Computed values

Within DD-RSH-CAM, Sc incorporated on the Hf sublattice in zircon-type hafnium silicate is found to have a nearest-neighbour distance dNN of Sc (neighbour: O), charge +1 of 2.03 Å, a Δr(Sc) from the lattice site, q = +1 of 0.26 Å, a nearest-neighbour distance dNN of Sc (neighbour: O), charge -1 of 2.14 Å and a Δr(Sc) from the lattice site, q = -1 of 0.00 Å.

Within HSE06 on r2SCAN geometries, an O atom (bonded to 1 In and 2 Ga; 2.98 Å from the defect) at interstitial H (charge -1; as H on metal; nearest metals Ga at 1.8 Å, In at 1.9 Å, Ga at 2.2 Å, Ga at 3.2 Å and Ga at 3.3 Å) in amorphous In-Ga-Zn oxide (In:Ga:Zn = 1:4:1) (remark: such values missed their lab check; a learned potential made the glass; usually not the lowest form at this charge; includes a lasting rearrangement of the glass) is found to have a ¹⁷O QCC (C_Q) of -6.05 MHz.

Within r2SCAN+rVV10, the reaction Si-O + H2S → Si-SH + H-O of one molecule with one Si-O bond in P-doped amorphous SiO2 (PSG) with eight Si atoms for every P atom (simulation cell Si32P4O74) (molecular precursor state at one 132° Si–O–Si bridge selected for a low transition state, bond to be broken 1.62 Å, 4 O on the attacked Si, 2 Si on the leaving O) (remark: the glass is a bond-switching model) is found to have a net Bader charge of the silicon atom under attack of 3.27 e, a Bader charge q(O) of the leaving atom of -1.63 e, an atoms-in-molecules (AIM) net charge of the molecule's sulfur of 0.06 e and a QTAIM charge of the transferred H atom of -0.02 e.

Within r2SCAN+rVV10, the etch step *AlF + *O + HF(g) + HF(g) → *AlF-F + *O-H + HF(g) (HF splitting its H-F bond over AlF and O, with a second HF as the proton's relay) on a-Al2O3 with a surface fluorine concentration of 7.2 at./nm² (at a site with one Al whose initial F bond is 1.78 Å and whose O bonds are 1.80, 1.88, 1.88 and 1.88 Å, lateral cell area 1.11 nm²) (remark: not checked against measurements; a better way to the gas may need less; one patch of a glass that a learned potential made; one site of one small amorphous model; the surface is metastable, as it has a lower form) is found to have a desorption energy of the gas-phase product of 0.92 eV.

Within RPBE, In at the Σ17 (530)[001] symmetrical tilt grain boundary in body-centred cubic Mo (solute coverage of one atom per 0.87 nm²) (remark: only its sign in r2SCAN was checked against measurements) is found to have a Rice-Wang change in work of separation per solute atom, solute at its most stable site on either fracture surface (negative if embrittling) of -1.99 eV.

The etch step I(g) → I (on its neighbour Ge), with the surface's Ge-Ge (the named bond) parted, and Ge-H formed (the first reaction of I• near the Ge-Ge dimer bond of (*Ge)2(*GeH)GeI) on Ge(100)-(2×1), with one H on each dimer atom (1.28 nm² cell) was studied in RPBE//r2SCAN+rVV10 (remark: r2SCAN+rVV10 missed its lab check on barriers; a barrierless path may exist; another bond may react more easily; semilocal DFT tends to lower or remove radicals' barriers; without the halogen atom's spin-orbit coupling), where its apparent activation barrier relative to the separated reactants equals -0.19 eV.

Pt incorporated on the Mg sublattice in magnesium oxide (MgO) (net magnetization 1 μB (q = -1), 0 μB (q = -2)) was studied in r²SCAN (remark: such energies were too low in their lab check), where its vertical optical ionization energy, electron to the conduction band, initial charge state -2 equals 3.26 eV and its vertical PL energy, valence band hole captured by the defect at q = -2 equals 2.43 eV.

Within RPBE//rev-vdW-DF2, the surface reaction SiCl4* → SiCl3* + Cl* on silicon-terminated Mo3Si(110) precovered with 3.7 PF3/nm² (in-plane cell area 1.35 nm²) (remark: a lower path may have been missed; DFT didn't follow the whole path; the reactant is unbound in this method, so this means little) is found to have an energy barrier for the surface reaction from the adsorbed initial state of 1.65 eV.

Within LDA, perovskite NaTaO3 ((001) film at +2% biaxial strain, space group Amm2, pseudocubic axes a ≤ b, single domain at 0 K and fixed strain) (remark: the same calculation in r2SCAN+rVV10 missed its lab check; a very soft mode makes the permittivity uncertain normal to the film; the cell is polar, so this may be a frozen ferroelectric's response; its symmetry isn't settled; the soft mode is very sensitive to the pseudopotentials) is found to have an orientationally averaged static dielectric constant of 301, a lower bound on the static permittivity normal to the film of 73.0, an a-axis static dielectric constant of 265, a static εr along b of 560 and a lower bound on the static permittivity along c of 73.0.

A Ga atom (neighbours O at 1.82, 1.82 and 1.95 Å; nearest metal In at 3.05 Å; 1.74 Å from the defect) with the most spin in its sphere at an O vacancy (charge +1; the missing O was bonded to 2 In and 1 Ga; nearest metals Ga at 1.7 Å, In at 2.3 Å, In at 2.4 Å, In at 3.1 Å and Ga at 3.5 Å) in amorphous ternary oxide containing indium and gallium in a mole ratio of 3 to 1 was studied in r²SCAN (remark: a learned potential made the glass; this form is never the stable one in HSE06), where its site-projected s spin magnetisation (PAW sphere) equals 0.090 electrons, its p-orbital spin population in the atom's PAW sphere equals 0.107 electrons and its atomic d spin population ρd within the PAW radius equals 0.006 electrons.

Within harmonic transition-state theory on RPBE//rev-vdW-DF2, the decomposition of adsorbed SiClI3 to adsorbed SiClI2 and adsorbed I on silicon-terminated HfSi(210) (indexed with b < c < a) (remark: it probably has a faster way to split) is found to have a log10(k_rev/s⁻¹) at 300 °C, per site at unit coverages of 2.4 and a log10 of the reactive sticking coefficient at 300 °C of 0.0.

The band of the bend of CH bonded to two C and Hf (mixed with the C-C stretch of CH bonded to two C and Hf; the 3rd highest in wavenumber of 5 such; 2 modes per cell) at the reacting site before the step O-Hf(C5H5)(OH)2* + H2O → O-Hf(OH)3* + CpH (earlier: HfCp(NMe2)3 binds at O-H and loses NMe2 as HNMe2, then H2O replaces the grafted group's NMe2 with OH, releasing HNMe2 (twice)) on α-cristobalite SiO2(101) with 4.9 single silanols per nm² (1.6 nm² cell) was studied in rev-vdW-DF2 (remark: not checked against measurements), where its out-of-plane IR intensity per cell equals 5.5 km/mol.

polar orthorhombic (Pca21) ZrO2 with Pr on 12.5% of the cation sites and compensating vacancies on 3.12% of the O sites (stress-free, one quasi-random Zr28Pr4O62 cell) was studied in HSE06 (remark: not checked against measurements; the polar phase is strongly distorted; 4f levels left out), where its computed bandgap (counting any defect levels) equals 5.29 eV.

Within PBEsol ΔSCF on r2SCAN+rVV10 geometries, a surface Hf atom (bonded to 6 O, and to C of the adsorbate; 3.8 Å below the adsorbate-free surface's top heavy atom) beside intact adsorbed CF2 on amorphous HfO2 with 6.7 OH per nm² (coverage 0.84 per nm²) (remark: its lab check passed, but had no case like this; one small patch, and a learned potential made the glass; partly dissociated, with a bond stretched by over 18%; its calibration, in a metal, may not carry over; at best metastable, as a reacted form is lower; a bond of the surface opens; less sure for a transition metal in a compound) is found to have an EB(Hf 4f7/2) (adsorbate-free surface E_vac = 0, calibrated to one experimental line) of 20.17 eV.

Within HSE06-D3(BJ)//r2SCAN+rVV10 with a ωB97M-V cluster correction, the etch step (*Si)2SiCl2 + Br(g) → (*Si)SiBrCl2 + *Si• (Br• breaking the Si-Si back bond; once the site has reacted with 1 Cl2) on Si(100)-(2×1) passivated with one Cl per dimer atom (two per dimer) (surface area of 1.18 nm² per cell) (remark: not checked against measurements; includes the strain of a crowded layer; the path was followed in a higher electronic state; without the halogen atom's spin-orbit coupling) is found to have an E(product) − E(separated reactants) of -1.80 eV.

An O atom (neighbours Ga at 1.88 Å (which has 5 O), Zn at 1.94 Å (5 O), Zn at 2.03 Å (4 O), In at 2.31 Å (6 O); 2.54 Å from the defect) at interstitial H (charge -1; as H on metal; nearest metals Zn at 1.7 Å, Zn at 1.9 Å, In at 2.3 Å, Ga at 2.4 Å and Zn at 3.1 Å) in amorphous oxide with a metal composition of In:Ga:Zn = 5:1:3 was studied in HSE06 on r2SCAN geometries (remark: such values missed their lab check; a learned potential made the glass; usually not the lowest form at this charge), where its ¹⁷O QCC (C_Q) equals 1.62 MHz and its quadrupolar asymmetry parameter ηQ equals 0.59.

A N vacancy defect adjacent to an Al vacancy defect in aluminum nitride (AlN) (overall spin moment 1 μB when the defect charge is +3, 0 μB when it is +2, metastable arrangement when it is +2) was studied in HISS (remark: the spin is unsure; may be a broken-symmetry spin state; such values missed their lab check), where its Eem for electron capture at q = +3 (vertical, if radiative) equals 4.84 eV, its vertical optical ionization energy, electron to the conduction band, initial charge state +2 equals 6.50 eV, its vertical PL energy, valence band hole captured by the defect at q = +2 equals 0.11 eV and its vertical photoionization energy for hole emission from charge state +3 equals 1.78 eV.

O_i at the Si-terminated core of the 90° Shockley partial of a basal-plane dislocation in silicon carbide (SiC) (P63mc) (4H polytype, Burgers vector 1/3⟨1-100⟩, line along ⟨11-20⟩, glide plane (0001), core structure: glide set, with the double-period reconstruction, one defect per 12.3 Å of line) was studied in r²SCAN (remark: not checked against measurements), where its core-site defect level (+2/0) above bulk Ev equals 0.63 eV and its bulk defect level (0/-2) above Ev equals 2.03 eV.

Within r2SCAN + harmonic transition-state theory, a trivalent silicon defect bonded to three carbon atoms near the interface of SiO2 on the polar faces of 4H-SiC (0.8 Å into the 4H-SiC from interface 1, the Si face, (0001), of 4H-SiC against SiO2, total charge 0, reaction: Si-H + H′2 → Si-H′ + HH′) (remark: one path at one site in one model; an end point may not be fully relaxed; the reactants have a lower arrangement; only H's modes are counted; no tunnelling; the same calculation in HSE06 missed its lab check) is found to have a factor by which the forward reaction is faster with hydrogen than with deuterium at 125 °C of 2.4 and a factor by which the forward reaction is faster with hydrogen than with deuterium at 400 °C of 2.0.

An O atom (bonded to 2 In and 1 Ga at 1.81 to 2.17 Å) in a-InGaZnO4 obtained at a quenching rate of 3 K ps⁻¹ (defect-free, melt-quenched sample 6) was studied in LAK on r2SCAN geometries (remark: such values missed their lab check; a learned potential made the glass), where its ¹⁷O QCC (C_Q) equals 3.77 MHz.

A Zn atom (bonded to 4 O; 3.98 Å from the defect) at an O vacancy (charge 0; the missing O was bonded to 3 Ga; nearest metals Ga at 1.3 Å, Ga at 1.8 Å, Ga at 2.9 Å, Zn at 3.4 Å and Ga at 3.5 Å) in amorphous ternary oxide containing gallium and zinc in a mole ratio of 2 to 1 was studied in r²SCAN (remark: such values missed their lab check; a learned potential made the glass; includes a lasting rearrangement of the glass; the sign means little, as η is near 1), where its ⁶⁷Zn quadrupolar coupling constant C_Q equals 23.9 MHz and its quadrupolar asymmetry parameter ηQ equals 1.

CH3CH2CH2CH* dissociation to CH3CH2CH2C* + H* on the RuAl(110) surface exposing both Al and Ru was studied in harmonic transition-state theory on rev-vdW-DF2 (remark: this method missed its lab check on barriers; no saddle was found on the path), where its decadic logarithm of the forward rate coefficient in s⁻¹ at 200 °C equals 11.7, its decadic logarithm of the forward rate coefficient in s⁻¹ at 300 °C equals 12.1, its decadic logarithm of the forward rate coefficient in s⁻¹ at 400 °C equals 12.4 and its log10(k_rev/s⁻¹) at 300 °C, per site at unit coverages equals 4.2.

single Ca atom on freestanding 1T-PtSe2 monolayer with two Se vacancies at nearest sites on opposite faces was studied in RPBE on r2SCAN+rVV10 geometries (remark: the same calculation in r2SCAN+rVV10 missed its lab check), where its adsorption energy at the most stable site, relative to the isolated atom (positive = bound) equals 3.94 eV, its ETS − E_free atom for penetration through the sheet equals -2.42 eV, its energy change from an adatom on the pristine sheet to the most stable site equals -2.04 eV and its transition-state energy for passing through the sheet, relative to an adatom on the pristine sheet equals -0.52 eV.

A Hf atom (bonded to 4 Br, and to 3 Co of the surface) of intact adsorbed HfBr4 on bare (0001)-oriented cobalt surface (adsorbate coverage of 1.19 per nm²) was studied in PBEsol ΔSCF on r2SCAN+rVV10 geometries (remark: its lab check passed, but had no case like this; its calibration, in a metal, may not carry over; about the mean of a spin-split line; less sure for a transition metal in a compound), where its Hf 4f7/2 core-level binding energy (CLBE, Fermi-level reference, aligned to one measured peak) equals 15.42 eV.